## am-InGaZnO<sub>4</sub> with a surface OH concentration of 6.9 per nm², surface Zn atom (bonded to 4 O; 2.6 Å below the adsorbate-free surface's top heavy atom) beside intact adsorbed pyridine, coverage 0.86 per nm²
r2SCAN+rVV10 results
remark: one small patch, and a learned potential made the glass; the surface is metastable, as it has a lower form; a bond of the surface opens
shortest Zn–O bond length: 1.90 angstrom
longest Zn–O bond length: 2.05 angstrom

## a-Ga<sub>2</sub>O<sub>3</sub>, Ga atom (bonded to 4 O at 1.84 to 1.89 Å), defect-free, quenched sample 4
r2SCAN results
remark: such values missed their lab check; a learned potential made the glass
⁷¹Ga NMR quadrupolar coupling parameter C_Q: -8.6 MHz
asymmetry η<sub>Q</sub> of the quadrupole coupling tensor: 0.26

## diamond cubic Si in Fd-3m, no. 227, Pt<sub>Si</sub>–O<sub>i</sub> complex, charge -1, spin 1/2, about Cs symmetry, nucleus: Pt with 4 Si at 2.29 to 2.34 Å, part of the defect and with the most spin
HSE06 results
remark: transition-metal guests' couplings missed their lab check; sensitive to the k-mesh; rough, as it's sensitive to the k-mesh; the orbital term is left out, and may be large
axial component (A<sub>∥</sub> − A<sub>iso</sub>)/2 of the ¹⁹⁵Pt hyperfine tensor: 279 MHz

## wurtzite GaN with Gd on 8.33% of the cation sites, (0001) film at +1% biaxial strain, one quasi-random Ga44Gd4N48 cell, uniform polarization reversal through the layered hexagonal structure
LDA results
remark: the same calculation in r2SCAN+rVV10 missed its lab check; real films switch at far lower fields
intrinsic coercive field for forward switching, from the steepest slope of the energy path: 38.5 MV/cm
intrinsic coercive field from max. dE/dP along the path, backward switching: 38.5 MV/cm

## amorphous mixed oxide of indium, gallium and zinc in the atomic proportions 1:4:1, Ga atom (neighbours O at 1.83, 1.85, 1.88 and 1.89 Å; nearest metal Ga at 3.02 Å; 4.37 Å from the defect) at an O vacancy holding one H (charge 0; as H on metal; the missing O was bonded to 2 Ga and 1 Zn; nearest metals Ga at 1.8 Å, Ga at 2.0 Å, Zn at 2.1 Å, Ga at 2.9 Å and Ga at 3.6 Å)
LAK on r2SCAN geometries results
remark: not checked against measurements; a learned potential made the glass; it may ionize in a larger cell; the isotropic part lacks core polarization; this form is never the stable one in HSE06
isotropic ⁶⁹Ga hyperfine interaction A<sub>iso</sub>: 218 MHz
⁶⁹Ga principal hyperfine coupling (smallest in magnitude): 214 MHz
principal ⁶⁹Ga hyperfine coupling constant of intermediate magnitude: 214 MHz
principal value of A(⁶⁹Ga) with the largest magnitude: 228 MHz

## defective α-AlF<sub>3</sub>(01-12) surface with one AlF<sub>3</sub> added as an ad-unit, reaction Al(NMe2)* + 2 F* → AlF2(NMe2)(g) at the added Al atom (originally bonded to 5 F), 1.92 nm² cell
HSE06-D3(BJ)//r2SCAN+rVV10 results
remark: not checked against measurements
energy change on desorption of the etch product: 3.71 eV

## wurtzite GaN with La on 8.33% of the cation sites, (0001) film at +1% biaxial strain, one quasi-random Ga44La4N48 cell, uniform polarization reversal through the layered hexagonal structure
r2SCAN+rVV10 results
average volume per cation in the transition-state structure: 24.03 Å^3
axial ratio c/a at the transition state: 1.572
theoretical E<sub>gap</sub> (at the transition state): 2.01 eV

## free-standing (001) slab of tetragonal (P42/nmc) HfO<sub>2</sub> with 6 cation layers, indexed on a 3.6 × 3.6 × 5.2 Å cell, 1×2 cell, bare
r2SCAN+rVV10 results
remark: not checked against measurements; it may have no barrier to the lower form; only metastable
surface stress component parallel to the 5.04 Å lattice vector (positive = tensile): 2.30 N/m
surface stress ⊥ 5.04 Å cell edge (+ tensile, − compressive): 2.30 N/m
shear surface stress along the 5.04 Å cell edge (absolute value): 6.35 N/m

## 0.5 ML O(3-fold hollow)/Mo(110)-(2×1), C atom (bonded to O and Ru) of intact adsorbed tricarbonyl(1,3-cyclohexadiene)ruthenium, coverage 0.89 per nm²
PBEsol ΔSCF on r2SCAN+rVV10 geometries results
remark: its lab check passed, but had no case like this; at best metastable, as a reacted form is lower
C 1s binding energy (referenced to the Fermi level, calibrated to one measured line): 286.48 eV

## the reaction SiHF3* → SiHF2* + F* on Si-terminated CoSi2(111)
rev-vdW-DF2 results
remark: not checked against measurements
reaction energy relative to isolated adsorbed species, without coadsorbate interactions: -0.29 eV

## methylated a-SiO<sub>2</sub> representing SiOCH, with surface densities of 2.8 nm⁻² for Si-CH<sub>3</sub> and 1.4 nm⁻² for OH, reaction O-H* + Zr(NMe2)4 → O-Zr(NMe2)3* + HNMe2 (Zr(NMe2)4 = tetrakis(dimethylamido)zirconium), 1.45 nm² cell
ωB97M-V//r2SCAN+rVV10 results
remark: not checked against measurements; one patch of a glass that a learned potential made; the slab may have a lower form
reaction energy to the adsorbed products, relative to the separated reactants: -2.51 eV
net reaction energy with reactants and products at infinite separation: -1.71 eV
desorption energy E<sub>des</sub> of the gas-phase product: 0.80 eV

## IrCl on the (111) surface of iridium precovered with 5.8 iodine atoms per nm², 1.03 nm² cell
rev-vdW-DF2 results
Bader charge on the adsorbate (net): -0.34 e
work-function difference between the surface with and without the adsorbate: 0.57 eV
highest harmonic vibrational frequency of the adsorbate: 289 cm-1